gas-phase dissociation CF3CHFCF3⁻ (much stretched) → CF3CHFCF2 + F⁻, parent molecule: 1,1,1,2,3,3,3-heptafluoropropane
functional: ωB97M-V//ωB97X-D3(BJ)
remark: not checked against measurements
ΔE of dissociation at 0 K: 2.13 eV

the gas-phase dissociation Ru(CO)4(PH3)⁺ → Ru(CO)4⁺ + PH3
functional: ωB97M-V//ωB97X-D3(BJ)
remark: not checked against measurements; far from the other functionals
ΔE of dissociation at 0 K: 1.44 eV

the gas-phase dissociation GaCl2(dmp)⁻ (rearranged) → GaCl2 + dmp⁻, dmp: 3-dimethylaminopropyl
functional: ωB97M-V//ωB97X-D3(BJ)
remark: not checked against measurements
ΔE of dissociation at 0 K: 4.26 eV

gas-phase dissociation TiCpF⁻ → TiF + Cp⁻
functional: ωB97M-V//ωB97X-D3(BJ)
remark: not checked against measurements; a ground state's spin is unsure
ΔE of dissociation at 0 K: 2.89 eV

the gas-phase dissociation RuCl(NH2)⁺ → RuCl⁺ + NH2
functional: ωB97M-V//ωB97X-D3(BJ)
remark: not checked against measurements
ΔE of dissociation at 0 K: 2.69 eV

gas-phase dissociation TaCl2(OMe)⁻ → TaCl2 + OCH3⁻
functional: ωB97M-V//ωB97X-D3(BJ)
remark: not checked against measurements; a ground state's spin is unsure
ΔE of dissociation at 0 K: 4.43 eV

gas-phase dissociation n-C6H14⁺ → CH3CH2CHCH2CH2CH3 + H⁺, parent molecule: hexane
functional: ωB97M-V//ωB97X-D3(BJ)
remark: not checked against measurements
ΔE of dissociation at 0 K: 7.76 eV

dissociation of gaseous CClBrI⁺ into CBrI and Cl⁺
functional: ωB97M-V//ωB97X-D3(BJ)
remark: not checked against measurements
ΔE of dissociation at 0 K: 8.34 eV

the gas-phase dissociation TiCp2Cl⁻ → TiCp2 + Cl⁻
functional: ωB97M-V//ωB97X-D3(BJ)
remark: not checked against measurements
ΔE of dissociation at 0 K: 1.49 eV

anion fragmentation (Ir(PF$_3$)$_2$⁻ → Ir(PF$_3$) + PF$_3$⁻, gas phase)
functional: ωB97M-V//ωB97X-D3(BJ)
remark: not checked against measurements
ΔE of dissociation at 0 K: 4.38 eV

gas-phase dissociation GaMe2(SMe)⁺ → GaMe(SMe)⁺ + CH3
functional: ωB97M-V//ωB97X-D3(BJ)
remark: not checked against measurements
ΔE of dissociation at 0 K: 1.20 eV

the gas-phase dissociation SnMe2(tBu)⁺ → SnMe(tBu)⁺ + CH3
functional: ωB97M-V//ωB97X-D3(BJ)
remark: not checked against measurements
ΔE of dissociation at 0 K: 2.73 eV